Calculated properties

Task: estimate the HSE result for hcp Co (P63/mmc) (remark: doubtful: it relaxed to a cell whose proportions differ from the given one's by over 8%).
Answer: lowest zone-centre optic mode frequency (negative when imaginary) 58.60 cm⁻¹

Q: What does r²SCAN give for GaAuHf (P-6m2) (remark: doubtful: the cell's symmetry or starting geometry may have kept it from a lower structure)?
A: The volume per atom is 18 A^3/atom.

Q: What does GGA-PBEsol give for AgLiB₂Se₄ (I-4) (constrained to the LiAgB₂S₄ lattice) (remark: without LO-TO splitting)?
A: The maximum zone-center phonon frequency (no LO-TO splitting) is 709 cm⁻¹.

Task: estimate the GGA-PBEsol result for ordered ZrAl₀.₅In₀.₅ (Pmmm).
Answer: DOS within ~0.2 eV of EF 0.733 states/eV per atom, ⟨vF⟩ 3.998 10⁵ m/s, Hill-averaged shear modulus GH 52.84 GPa, Young's modulus (Voigt–Reuss–Hill average) 136.2 GPa, isotropically averaged Drude plasma energy 4.830 eV and orientation-averaged ρλ product 11.08 10⁻¹⁶ Ω m²

Task: estimate the GAM result for Al₂InN₃ (Imm2) (+0.5% biaxial strain parallel to (010)).
Answer: calculated lowest direct band-gap energy E_dir 1.789 eV

Q: What does r²SCAN give for Pt₄LaBa (F-43m) (constrained to the CaLaPt₄ lattice)?
A: The DOS within ~0.2 eV of EF is 0.607 states/eV per atom, the isotropically averaged Drude plasma energy is 4.205 eV and the orientation-averaged ρλ product is 12.26 10⁻¹⁶ Ω m².

Task: estimate the r2SCAN+rVV10 result for ordered GeBiTe₁.₅Se₁.₅ (Cm) (remark: doubtful: it includes the strain energy of another functional's geometry).
Answer: formation enthalpy -0.3 eV atom⁻¹

Q: What does AFQMC give for CdBeGeS₂O₂ (C2)?
A: The cohesive energy per atom is 4.256 eV atom⁻¹.

Q: What does QSGW give for CaSr₂O₃ (P-3m1) (+1% biaxial strain parallel to (0001))?
A: The calculated lowest direct band-gap energy E_dir is 6.938 eV.

Task: estimate the DFT-LDA result for V₂ScMgN (P4/mmm).
Answer: DOS within ~0.2 eV of EF 0.794 states/eV per atom

Q: What does r²SCAN give for Al₆CoLa (P4/mmm)?
A: The DOS within ~0.2 eV of EF is 0.395 states/eV per atom.

Q: What does r2SCAN+D3(BJ) give for InSe (C2/m) (-3% uniaxial strain along [001]) (remark: doubtful: it relaxed to a cell whose proportions differ from the given one's by over 8%)?
A: The lowest zone-centre optic mode frequency (negative when imaginary) is 59.54 cm⁻¹.